| Formula | Space group | Theory | Result |
|---|---|---|---|
| Ba2NiRhSn4 | Amm2 | DFT-r2SCAN | imaginary part of the interband dielectric function at 3 eV 12; imaginary part of the interband dielectric function at 5 eV 8.9 |
| cubic IrPS | #198 | DFT-HSE06 | calculated bandgap 2.71 eV |
| orthorhombic BiN2F5 | #71 | r²SCAN+rVV10 shifted to the HSE06 gap | long-wavelength refractive index 1.52; electronic contribution to the dielectric constant 2.30; n at 589 nm 1.54; Δn (long-wavelength limit) 0.147; Δn(589 nm) 0.155; Abbe number Vd 35 |
| tetragonal Tl2HfI5Cl | #107 | r²SCAN+rVV10 | me* (∥ ab) 0.72 m_e; effective electron mass in the c direction 4.6 m_e |